Simulation summary

r²SCAN predicts that a (110)-oriented cubic MgRh2In surface (space group Fm-3m) (8.9 Å thin film) has a vacuum work function of 4.3 eV.

r²SCAN gives a (10-10)-oriented Mo2GaC MAX phase surface (7.9 Å thin film) a vacuum work function of 4.3 eV.

MS-B86bl gives the (11-20) surface of Ti2PtCuAl2 (space group P-6m2) (4.3 Å film) a vacuum work function of 4.6 eV.

PBEsol predicts that a slab cut parallel to the (100) plane of Ru4Ni3 (~8 Å slab cut parallel to {221} of the cubic parent structure, with Ir occupying the outermost Ru sites) has a vacuum work function of 5.0 eV.